Simulation summary

* L21 Ni2CuSn: r2SCAN calculated bandgap energy 0.00 eV
* Al2 Ca3 O6 (space group No. 139), (1 0 2) surface: r²SCAN+rVV10 surface energy per unit area 1.46 J m-2
* Ga3 N5 Sr3 (space group No. 2), V_N^{0}, N-rich: r2SCAN defect formation enthalpy ΔH_f 2.55 eV
* Co2 La9 Sn3 (space group No. 164): r2SCAN E_f -0.49 eV atom⁻¹
* La3Cu2 (space group I4/mmm): r2SCAN shear modulus μ 20 GPa, Young's modulus 52 GPa
* Ge1 La1 O1 Rh1 (space group No. 129): a search for surface states (r²SCAN, from the crystal's gap and with no slab) (remark: with no slab calculated) surface band gap (semilocal DFT) 0.00 eV
* O8 Ti1 W2 (space group No. 164): r²SCAN, of the electrons alone, at long wavelengths optical anisotropy Δn 0.163, refractive index n 2.066
* SrInAlSe4 (space group P4/nbm): r²SCAN+rVV10, without spin-orbit coupling, at 300 K electron density-of-states effective mass 0.31 mₑ, density of states effective mass of holes m_dh 3.04 mₑ
* Ge1 Rh1 Zr1 (space group No. 62), (1 0 1) surface: r2SCAN (remark: on (101), next to Rh and Zr) r2SCAN dissociative adsorption energy of H2 (adjacent fragments) -1.78 eV
* Ti3Ga3C5 (space group P63/mmc): r2SCAN E_f -0.24 eV atom⁻¹
* F3 Li4 (space group No. 123): r2SCAN B_0 34 GPa
* Be1 Cu2 Sn1 Te4 (space group No. 121), (1 1 2) surface, slab: large: the study of adsorption in HSE06 (starting from r²SCAN+rVV10's structures) HSE06-calculated hydrogen adsorption energy ΔE_H -0.66 eV
* Ti3IrN (space group Imma): r2SCAN total magnetic moment per atom 0.00 μ_B/atom
* Li4 O8 Zr3 (space group No. 13), (0 1 2) surface: r2SCAN surface energy per unit area 1.10 J m-2
* C2 Ta1 Zr1 (space group No. 166): r²SCAN+rVV10 total magnetic moment per atom 0.00 μ_B/atom
* Bi1 Gd1 Sr1 (space group No. 139): r²SCAN+rVV10 total magnetic moment per atom 2.75 μ_B/atom